Simulation summary

At the DFT (r2SCAN) level, Cu substituting for Mo at the coincidence interface of tetragonal MoSi2(110) with Si-terminated 3C-SiC(111) (substitutional at the Mo site under greatest compression, 0.71 nm² per solute, 4:9 supercell matching, rotation 0.1°, in-plane strain in SiC of -2% and -2.3%) (remark: not checked against measurements; an idealized interface, with no sites tried inside the SiC) shows a segregation energy from a substitutional site in bulk MoSi2 (negative if bound) of -0.09 eV.